HSE12s run on orthorhombic LaTiO3, F on the O site (F(O)) (5-fold site), doped with 8.33% fluorine (remark: doubtful: the cells may differ in a second way, such as a distortion that only some of them made, so their differences needn't come from the stated change) finished: density of states within about 0.4 eV of the Fermi energy = 0.242 states/eV per atom
DFT-PBEsol run on tetragonal Ta-W-Ir compound Ta2W2Ir in I4/mmm (remark: doubtful: it relaxed to a cell whose proportions differ from the given one's by over 8%) finished: density of states within about 0.4 eV of the Fermi energy = 0.776 states/eV per atom
r²SCAN+SOC run on tetragonal Hf-Pt-Bi compound Hf2Pt9Bi in P4/mmm, neutral Pt monovacancy (V(Pt)) (site 1 of 4), supercell size: 24 atoms finished: density of states within about 0.4 eV of the Fermi energy = 0.420 states/eV per atom
DFT-PBEsol run on NiAuCu2Zn4 in R-3m, neutral Au-on-Ni antisite, 32-atom cell finished: density of states within about 0.4 eV of the Fermi energy = 0.277 states/eV per atom
hybrid DFT (HSE06) run on BaPd4BiP2 in P4/mmm finished: density of states within about 0.4 eV of the Fermi energy = 0.468 states/eV per atom
DFT (LDA) run on tetragonal AgCu5P (silver copper phosphide) in P4/mmm finished: density of states within about 0.4 eV of the Fermi energy = 0.335 states/eV per atom
DFT (r2SCAN) run on cubic Au-Cu compound Au3Cu in Pm-3m, Pd on the Cu site (Pd(Cu)), doped with 6.25% palladium finished: density of states within about 0.4 eV of the Fermi energy = 0.257 states/eV per atom
DFT-PBEsol run on BaCa3Pd8 in P3m1, Y substituting for Ca (next to 4 Ca and 12 Pd), 1 in 9 finished: density of states within about 0.4 eV of the Fermi energy = 0.426 states/eV per atom
AM05 run on trigonal Mn2ZnO6 (manganese zinc oxide) in P-31m, neutral Mn monovacancy (V(Mn)), supercell size: 27 atoms finished: density of states within about 0.4 eV of the Fermi energy = 0.421 states/eV per atom, spin polarization near the Fermi level = 70.19 %, net spin magnetic moment per cell = 5.035 μ_B, largest local magnetic moment (spin contribution) = 2.092 μ_B
SOGGA run on monoclinic YSc2InN (yttrium scandium indium nitride) in P2/m, W on the Sc site (W(Sc)), 1/12 substitution finished: density of states within about 0.4 eV of the Fermi energy = 0.516 states/eV per atom
DFT (r2SCAN) run on orthorhombic W-Pt compound WPt2 in Immm finished: density of states within about 0.4 eV of the Fermi energy = 0.485 states/eV per atom
DFT-PBEsol run on VMn3Te8 (vanadium manganese telluride), Ga on the Mn site (Ga(Mn)) in a sheet, 1/9 substitution finished: density of states within about 0.4 eV of the Fermi energy = 0.589 states/eV per atom, spin polarization near the Fermi level = 2.61 %, largest local magnetic moment (spin contribution) = 2.926 μ_B
HSE12s run on monoclinic ordered Ta0.4Nb0.6Ru in P2/m, Hf on the Ta site (Hf(Ta)), 1/6 substitution (remark: doubtful: the cell isn't fully relaxed) finished: density of states within about 0.4 eV of the Fermi energy = 0.282 states/eV per atom
optB88-vdW run on Ca2Pd3Zn in R-3m, neutral Pd-on-Zn antisite, 24-atom cell finished: density of states within about 0.4 eV of the Fermi energy = 0.363 states/eV per atom
AM05 run on rhombohedral Ba2CaBiO6 (barium calcium bismuth oxide) in R-3, Cd on the Ca site (Cd(Ca)), 1/4 substitution finished: density of states within about 0.4 eV of the Fermi energy = 0.828 states/eV per atom
DFT-PBEsol run on tetragonal YbRu2Si2 (ytterbium ruthenium silicide) in I4/mmm (remark: doubtful: the average over energy may be far from the value at the Fermi level itself, and can even change the other way) finished: density of states within about 0.4 eV of the Fermi energy = 3.154 states/eV per atom
rev-vdW-DF2 run on tetragonal Ru4Al3B2 (ruthenium aluminum boride) in P4/mmm, neutral Al monovacancy (V(Al)) (next to 2 Al, 4 B and 8 Ru), supercell size: 36 atoms finished: density of states within about 0.4 eV of the Fermi energy = 0.430 states/eV per atom
DFT-PBEsol run on tetragonal Hf-Nb-Zn compound HfNbZn2 in P4/mmm, Ta on the Hf site (Ta(Hf)), 1/8 substitution finished: density of states within about 0.4 eV of the Fermi energy = 0.625 states/eV per atom
r²SCAN+D3(BJ)+SOC run on tetragonal Ba-Rh-Ag compound Ba4Rh2Ag in I-42d, Au on the Ag site (Au(Ag)), 1/4 substitution finished: density of states within about 0.4 eV of the Fermi energy = 0.486 states/eV per atom
BEEF-vdW run on tetragonal W-Pt-Cu compound WPt9Cu2 in P4/mmm finished: density of states within about 0.4 eV of the Fermi energy = 0.914 states/eV per atom
HSE12s run on TiNiSi in P-62m, Ge substituting for Si (next to 3 Ni and 6 Ti), 1 in 9 finished: density of states within about 0.4 eV of the Fermi energy = 0.381 states/eV per atom
DFT-PBEsol run on tetragonal ordered Sr0.25Ca0.75Au in P4/mmm, neutral native Ca interstitial (Ca(i)), supercell size: 32 atoms finished: density of states within about 0.4 eV of the Fermi energy = 0.609 states/eV per atom
r²SCAN+rVV10 run on D019 WCo3 in P63/mmc finished: density of states within about 0.4 eV of the Fermi energy = 0.596 states/eV per atom, spin polarization near the Fermi level = -1.57 %, largest local magnetic moment (spin contribution) = 0.758 μ_B
DFT-PBEsol run on rhombohedral Ag-Cu compound Ag4Cu3 in R-3m, neutral interstitial N (N(i)), supercell size: 28 atoms finished: density of states within about 0.4 eV of the Fermi energy = 0.304 states/eV per atom